crystal & space group & system & theory & remark & thermopower S with 1e+18 carriers/cm³ at room temperature [uV/K] & thermopower S with 1e+19 carriers/cm³ at room temperature [uV/K] & thermopower S with 1e+20 carriers/cm³ at room temperature [uV/K] & thermopower S with 1e+21 carriers/cm³ at room temperature [uV/K] \\
\hline
Cs1 H1 O8 P2 Zn2 & Cmce & p-type carriers & HSE06+SOC & The holes are so heavy that they may hop rather than move in bands, which the calculation assumes & 746 & 548 & 352 & 169 \\